Simulation summary

Ag3AlGa2S6 (P31m) was studied in DFT (PBEsol), where its shear modulus (Hill average) equals 29.59 GPa, its Young's modulus (Hill average) equals 79.41 GPa, its highest zone-centre vibration of the computed cell equals 391.5 cm⁻¹, its energy of mixing from AgAlS2 and AgGaS2 in the P3m1 structure equals 1.386 meV/atom, its Poisson's ratio (Hill average) equals 0.342 and its longitudinal speed of sound in a polycrystal equals 4.871 km/s.
Within PET-MAD-S 1.6+D3(BJ) (machine-learned potential), Al7P3AsSb3 (R3m) is found to have a shear modulus (Hill average) of 35.86 GPa, a Young's modulus (Hill average) of 91.05 GPa, an elastic constant C11 of 116.1 GPa, an elastic constant C12 of 41.74 GPa, an elastic constant C13 of 35.15 GPa and an elastic constant C33 of 137.5 GPa.
Nb3Ru2Mo2 (R-3m) was studied in PET-OMAD-S (machine-learned potential), where its shear modulus (Hill average) equals 75.20 GPa, its Young's modulus (Hill average) equals 203.2 GPa, its elastic constant C11 equals 332.8 GPa, its elastic constant C12 equals 176.6 GPa, its elastic constant C13 equals 178.2 GPa and its elastic constant C33 equals 313.6 GPa.
Within HSE06 hybrid DFT, HgSiS (Pmn21) (remark: doubtful: it relaxed to a cell whose proportions differ from the given one's by over 8%) is found to have a shear modulus (Hill average) of 10.91 GPa, a Young's modulus (Hill average) of 26.89 GPa, a Poisson's ratio (Hill average) of 0.233, a longitudinal speed of sound in a polycrystal of 2.289 km/s, a transverse speed of sound in a polycrystal of 1.351 km/s and an elastic Debye temperature of 154.2 K.
Within PET-OMAD-S (machine-learned potential), CdAl4P4Se (R3m) is found to have a shear modulus (Hill average) of 37.32 GPa, a Young's modulus (Hill average) of 96.23 GPa, an elastic constant C11 of 130.9 GPa, an elastic constant C12 of 51.72 GPa, an elastic constant C13 of 42.19 GPa and an elastic constant C33 of 151.4 GPa.
Within PET-MAD-S 1.6 (machine-learned potential), NaLuTe2 (R-3m) is found to have a shear modulus (Hill average) of 21.05 GPa, a Young's modulus (Hill average) of 52.16 GPa, an elastic constant C11 of 72.73 GPa, an elastic constant C12 of 18.42 GPa, an elastic constant C13 of 18.17 GPa and an elastic constant C33 of 49.59 GPa.
Li4Hf2ZnIn5 (I4/mmm) was studied in PET-OMAD-S (machine-learned potential), where its shear modulus (Hill average) equals 24.22 GPa, its Young's modulus (Hill average) equals 62.42 GPa, its highest zone-centre vibration of the computed cell equals 369.4 cm⁻¹, its energy of mixing from Li2HfZn3 and Li2HfIn3 in the P4/mmm structure equals 7.761 meV/atom, its Poisson's ratio (Hill average) equals 0.288 and its longitudinal speed of sound in a polycrystal equals 3.247 km/s.
In4PAs2Sb (I-42m) was studied in DFT (PBEsol), where its shear modulus (Hill average) equals 25.94 GPa, its Young's modulus (Hill average) equals 67.12 GPa, its elastic constant C11 equals 77.26 GPa, its elastic constant C12 equals 42.78 GPa, its elastic constant C13 equals 43.09 GPa and its elastic constant C33 equals 76.22 GPa.
Y2CuZnAs2O2 (P-4m2) was studied in MACE-MPA-0 (machine-learned potential), where its shear modulus (Hill average) equals 37.38 GPa, its Young's modulus (Hill average) equals 98.99 GPa, its elastic constant C11 equals 167.7 GPa, its elastic constant C12 equals 61.69 GPa, its elastic constant C13 equals 65.48 GPa and its elastic constant C33 equals 128.8 GPa.
Within PET-OMAD-S (machine-learned potential), In4Ga2AsP3Sb2 (P1) is found to have a shear modulus (Hill average) of 26.08 GPa, a Young's modulus (Hill average) of 67.76 GPa, a highest zone-centre vibration of the computed cell of 339.6 cm⁻¹, an energy of mixing from In2GaAs2Sb and In2GaP2Sb in the Cm structure of -1.338 meV/atom, a Poisson's ratio (Hill average) of 0.299 and a Vickers hardness (empirical estimate) of 3.938 GPa.
Within PET-OMAD-S (machine-learned potential), Hg3ZnSe2Te2 (Amm2) is found to have a shear modulus (Hill average) of 14.27 GPa, a Young's modulus (Hill average) of 38.85 GPa, a Poisson's ratio (Hill average) of 0.361, a longitudinal speed of sound in a polycrystal of 2.960 km/s, a transverse speed of sound in a polycrystal of 1.380 km/s and an elastic Debye temperature of 149.0 K.
Mg5S4Te (I-4m2) was studied in SevenNet-0 (machine-learned potential), where its shear modulus (Hill average) equals 16.38 GPa, its Young's modulus (Hill average) equals 43.86 GPa, its elastic constant C11 equals 73.81 GPa, its elastic constant C12 equals 24.60 GPa, its elastic constant C13 equals 37.67 GPa and its elastic constant C33 equals 61.07 GPa.
Fe6PbSi (P4/mmm) was studied in PET-OMat-S (machine-learned potential), where its shear modulus (Hill average) equals 49.77 GPa, its Young's modulus (Hill average) equals 130.3 GPa, its elastic constant C11 equals 206.7 GPa, its elastic constant C12 equals 44.97 GPa, its elastic constant C13 equals 104.2 GPa and its elastic constant C33 equals 117.2 GPa.
Sn3NO4F3 (R3) was studied in DFT (PBEsol), where its shear modulus (Hill average) equals 4.30 GPa, its Young's modulus (Hill average) equals 11.60 GPa, its elastic constant C11 equals 21.61 GPa, its elastic constant C12 equals 12.02 GPa and its elastic constant C13 equals 3.31 GPa.
Within DFT (PBEsol), KSrSb (P4/nmm) is found to have a shear modulus (Hill average) of 5.96 GPa, a Young's modulus (Hill average) of 15.93 GPa, an elastic constant C11 of 30.03 GPa, an elastic constant C12 of 2.56 GPa and an elastic constant C13 of 13.40 GPa.
Within PET-OMat-S (machine-learned potential), Ta2Ru2RhCo3 (C2/m) is found to have a shear modulus (Hill average) of 120.7 GPa, a Young's modulus (Hill average) of 308.9 GPa, a Poisson's ratio (Hill average) of 0.279, a longitudinal speed of sound in a polycrystal of 5.527 km/s, a transverse speed of sound in a polycrystal of 3.058 km/s and an elastic Debye temperature of 425.3 K.